Compound & Symmetry & Case & Method & Remark & Result \\
\hline
AlB2N3 & Amm2, orthorhombic & P = 3 GPa & LDA & - & average volume per atom 9 A^3/atom \\
cubic perovskite TlCaF3 & - & with the lattice vectors of CsCaF3 & PBEsol & - & Poisson's ratio (Voigt–Reuss–Hill average) 0.287; longitudinal sound velocity v_l (polycrystalline) 3.722 km/s; transverse sound velocity v_t of the polycrystalline aggregate 2.035 km/s; Debye temperature derived from elastic moduli 256.9 K \\
ordered Sr0.5Ca0.5Zr0.5Ti0.5O3 & P-42c, tetragonal & ε_[001] = +1%, uniaxial & HSE06 & - & calculated min. direct gap 4.433 eV \\
Cs4Rb2Co2O5 & C2/m, monoclinic & - & PBE+U & - & highest spin magnetic moment among all atomic sites 2.520 Bohr magnetons \\
protactinium mononitride (PaN) & Fm-3m, cubic & - & MACE-MPA-0 (machine-learned potential) & - & longitudinal sound velocity v_l (polycrystalline) 4.940 km/s; transverse sound velocity v_t of the polycrystalline aggregate 2.487 km/s; Debye temperature derived from elastic moduli 335.0 K \\
α-tin(II) oxide & P4/nmm, tetragonal & - & LDA & - & DOS within ~0.2 eV of E_F 0.046 states/eV per atom \\
ordered MnSe0.5Te0.5 & P-6m2, hexagonal & - & AM05 & - & net magnetic moment μ 0.0 Bohr magnetons per atom \\
InSnTe2 & P4/mmm, tetragonal & (001)-plane biaxial strain: -1% & r2SCAN & without LO-TO splitting & maximum zone-center phonon frequency (no LO-TO splitting) 92 cm-1 \\